* HfO2 (hafnium dioxide) (#12): DFT-r2SCAN formation energy per atom -3.7 eV/atom; vs experimental value: HfO2 (phase not stated): formation enthalpy = -271.1 kcal/mol, or -3.919 eV/atom (298 K)
* Hg4SiO4 (#12): r²SCAN+rVV10 density ρ 9.78 g/cm3, energy relative to competing phases 41 meV per atom, cohesive energy (E_coh) 3.34 eV/atom, N(E_F) 0.06 per eV per atom
* Ni2ZrS4 (#11): r²SCAN+rVV10 formation energy per atom -1.0 eV/atom
* BiMo2O7 (#11): r²SCAN+rVV10 net spin moment 0.0 Bohr magnetons per atom
* CsV3TeSe2 (#11): r²SCAN+D4 V/N 27 Å³ per atom
* FeScAlCrTe6 (P21/m): r²SCAN+rVV10 largest atomic magnetic moment 3.13 Bohr magnetons, magnetization 0.00 T, modulus of the electron spin polarization P(E_F) 0.00 %, energy advantage of parallel spin alignment over the best alternative arrangement -25 meV per magnetic atom
* Fe3Ta2Mo2O12 (#1): r²SCAN+U V/N 12 Å³ per atom
* CoHf2O5 (#36): r²SCAN+U computed VBM–CBM gap 3.4 eV
* Sr3ZrSe5 (#63): DFT-r2SCAN formation energy per atom -2.0 eV/atom
* NbSe5 (#63): r²SCAN+rVV10 computed VBM–CBM gap 0.0 eV
* CuAuTa2Se5 (#156): r²SCAN+rVV10 formation energy per atom -0.6 eV/atom
* Ru2WO6 (P42/mnm): DFT-HSE06 V/N 11 Å³ per atom
* Pu5AgHg2 (#140): DFT-r2SCAN (remark: the magnetic order is undecided) net spin moment 0.0 Bohr magnetons per atom
* CuOs2O6 (#71): r²SCAN+U largest atomic magnetic moment 0.85 Bohr magnetons, magnetization 0.00 T, modulus of the electron spin polarization P(E_F) 0.00 %, energy advantage of parallel spin alignment over the best alternative arrangement -55 meV per magnetic atom
* NiCr2GeO6 (#146): r²SCAN+U net spin moment 0.0 Bohr magnetons per atom
* TiGeMoO6 (#2): r²SCAN+U formation energy per atom -2.4 eV/atom
* AuSbO (P21/c): r²SCAN+rVV10 formation energy per atom -0.8 eV/atom
* (10-10) Mn3Rh3Si2B surface (#189): DFT-r2SCAN surface energy per unit area 1.9 J/m2
* ThMn2Ge2 (#139): DFT-r2SCAN largest atomic magnetic moment 3.60 Bohr magnetons, magnetization 0.00 T, modulus of the electron spin polarization P(E_F) 0.00 %, energy advantage of parallel spin alignment over the best alternative arrangement -135 meV per magnetic atom; vs experimental value: ThMn2Ge2 (phase not stated): ordered moment = 1.8 μB (for Mn, 80 K, approximate, common to the compound series, neutron diffraction)
* ThFeC (#131): DFT-PBEsol net spin moment 0.0 Bohr magnetons per atom
* GaNbWS5 (#186): r²SCAN+rVV10 (remark: the magnetic order is undecided) net spin moment 0.1 Bohr magnetons per atom
* Ni4Si3 (#63): DFT-r2SCAN density ρ 6.34 g/cm3, energy relative to competing phases 79 meV per atom, cohesive energy (E_coh) 5.08 eV/atom, N(E_F) 0.55 per eV per atom
* Na10Cu6MgO12 (Cm): r²SCAN+U V/N 12 Å³ per atom
* Tl2W2O7 (#14): DFT-r2SCAN density ρ 8.72 g/cm3, energy relative to competing phases -26 meV per atom, cohesive energy (E_coh) 5.62 eV/atom